C7Si4Ti3 [R3m]; LDA (remark: doubtful: it includes the strain energy of another functional's geometry); formation energy per atom -0.11 eV/atom
CSi4 [C2], bismuth atom occupying a silicon lattice site (BiSi) (site 4 of 5), on 1 of 32 sublattice sites; HSE06; substitutional energy 2.68 eV
Al6C3N2 [R-3m], phosphorus atom occupying a carbon lattice site (PC) (4-fold site), on 1 of 12 sublattice sites; PBEsol+D3(BJ) (remark: doubtful: it includes the strain energy of another functional's geometry); substitutional energy 1.18 eV
CaGa6Ni [P4/mmm], neutral missing gallium atom (VGa) (9-fold site), 32-site supercell, all Δμ = 0 relative to the elemental phases; r2SCAN; E_form 1.25 eV
MoSSe [Pnnm], sheet, layer number N = 1; HSE06+BSE; E_B of the lowest-lying direct exciton 0.509 eV; lowest bright exciton energy 1.658 eV
Hg3Se5Zn2 [Cm], neutral missing mercury atom (VHg) (site 2 of 3), 30-site supercell, all Δμ = 0 relative to the elemental phases; HSE06 (remark: doubtful: it includes the strain energy of another functional's geometry); E_form 2.93 eV
MgAl2O4 spinel [Fd-3m], S substituting for O, 1 in 32; r2SCAN; calculated widest gap in the density of states around E_F 5.152 eV; calculated ε(lowest unoccupied) − ε(highest occupied) 5.152 eV
NbWMo2Se8 [Imm2], neutral Se vacancy (site 1 of 4), 24-atom cell, from the pure elements; rVV10 (remark: doubtful: the cells may differ in a second way, such as a distortion that only some of them made, so their differences needn't come from the stated change); E_form 2.41 eV
ZrFe5Ga7 [Cm], neutral Zr-on-Fe antisite (next to 4 Fe and 6 Ga), 26-atom cell; PBEsol; density of states within about 0.4 eV of the Fermi energy 0.638 states/eV per atom; spin polarization around the Fermi energy -21.39 %; net spin magnetization integrated over the cell 12.03 μB; largest single-site spin moment (m_max) 1.855 μB
ScPo (scandium polonide) [P63/mmc], (11-20) facet, 4.0 Å thick film; PBEsol; density of states within about 0.2 eV of the Fermi energy 1.216 states/eV per atom
MnCoGa [I4mm], (100) surface, 7.4 Å film; HSE12; calculated E_gap 0.00 eV
Al2ScSi2 [P-3m1]; rev-vdW-DF2 (remark: doubtful: it includes the strain energy of another functional's geometry); formation energy per atom -0.33 eV/atom